First-principles data

trigonal Cu3CdZn2O6 [P3m1] by DFT-r2SCAN → volume per atom 12.2 Å^3/atom
orthorhombic MoIr5 [Cmmm] by GAM → lowest zone-center optical phonon frequency (negative if imaginary) 130.3 1/cm
rhombohedral Pb4HgS5 [R-3m] by DFT-PBEsol → formation enthalpy -0.46 eV/atom
rhombohedral Ga5N3As2 [R3m] by DFT-PBEsol → formation enthalpy -0.15 eV/atom